When an O atom (bonded to 3 In and 1 Ga at 2.08 to 2.22 Å) in amorphous In-Ga-Zn-O (In:Ga:Zn = 2:3:1) (defect-free, quenched sample 7) is calculated with DFT-r2SCAN (remark: such values missed their lab check; a learned potential made the glass), the quadrupole coupling C_Q of ¹⁷O is -1.85 MHz and the field-gradient asymmetry η is 0.89.
We ran r2SCAN+rVV10 on a ferroelectric Pca2_1 Hf₀.₅Zr₀.₅O₂(001) film sandwiched between W(110) electrodes under short-circuit conditions (8 cation planes thick, ordered alloy, bcc W strained to fit the film, abrupt single-domain model, polarization counted from cubic fluorite, with Mg in place of all the outermost cations and 1 O removed for each outermost cation at its top interface, polarized away from the top interface, at the interface that the polarization points toward) (remark: not checked against measurements; the film became distorted at an interface) and found that its areal density of contacts from the film's O to the electrode's W is 8.8 per nm², its shortest length of contacts from the film's O to the electrode's W is 2.01 Å, its mean length of contacts from the film's O to the electrode's W is 2.08 Å, its areal density of contacts from the film's Zr to the electrode's W is 15.1 per nm², its shortest length of contacts from the film's Zr to the electrode's W is 2.85 Å and its mean length of contacts from the film's Zr to the electrode's W is 3.28 Å.
When an Pd adatom at a close-packed step edge on Pd(100) is calculated with transition-state theory on RPBE with PBEsol's prefactor (remark: the same calculation in r2SCAN+rVV10 missed its lab check on barriers; the slab's magnetism may be an artefact; the prefactor is assumed, and may be tenfold off), the rate per path of descending the step by exchange (25 °C) is 0.10 s⁻¹, the rate per path of descending the step by exchange (100 °C) is 50 s⁻¹, the rate per path of descending the step by exchange (250 °C) is 61000 s⁻¹ and the rate per path of descending the step by exchange (400 °C) is 3.1e+06 s⁻¹.
We ran BEEF-vdW on rev-vdW-DF2 geometries on an ordered monolayer of the thiol C10H5F17S (R-SH → RS* + ½ H2, R = 1H,1H,2H,2H-perfluorodecyl) on bare Re(0001) (3.05 molecules per nm², 1 per cell) (remark: not checked against measurements) and found that its reaction energy per molecule (from the uncoated surface and the gas, negative if favourable) is -2.47 eV and its work function of the uncoated surface is 5.23 eV.